First-principles data

Calculations on an O atom (bonded to 4 Zn; 3.28 Å from the defect) at an O vacancy holding two H (charge +2; as one H on metal and a hydroxyl; the missing O was bonded to 1 Ga and 2 Zn; nearest metals Ga at 1.8 Å, Zn at 1.9 Å, Zn at 2.9 Å, Ga at 3.3 Å and Zn at 3.4 Å) in amorphous In-Ga-Zn oxide (In:Ga:Zn = 1:1:4) with r2SCAN (remark: not checked against measurements; a learned potential made the glass; without the cell's charged background, about 0.2 eV higher per unit of positive charge; with the core hole its sign may differ) yield an initial-state oxygen 1s core-electron binding energy minus its mean value in the film without defects of 0.10 eV and an initial-state oxygen 1s core-electron binding energy minus that of the same atom without the defect of 0.10 eV.